First-principles data

β-NaFeO2-type ZnGeN2, +1.2% isotropic strain within the (010) plane / HSE06@PBE / calculated bandgap energy: 2.9 eV [experiment: ZnGeN2 (Pna21): band gap 3.4 eV (vapor-liquid-solid grown, photoluminescence)]